Simulation summary

Hf₂NbTiO₈ (space group P4̄m2, No. 115) by PBEsol (remark: doubtful) -> D(E) averaged from about 0.4 eV below to about 0.4 eV above EF 0.342 states/eV per atom
Ta5WN6 (space group Pmm2) by PBEsol -> D(E) averaged from about 0.4 eV below to about 0.4 eV above EF 0.201 states/eV per atom
HfZrVN₃ (space group P3̄m1, No. 164), P3̄m1 site ordering, fraction of unlike pairs = 0% by MS2 -> D(E) averaged from about 0.4 eV below to about 0.4 eV above EF 0.525 states/eV per atom
ReTeMo₂O₁₂ (space group I4mm, No. 107) by PBE (remark: doubtful) -> D(E) averaged from about 0.4 eV below to about 0.4 eV above EF 0.232 states/eV per atom